First-principles data

Th2RuC2 (#139) by r2SCAN meta-GGA → ΔEf -0.35 eV/atom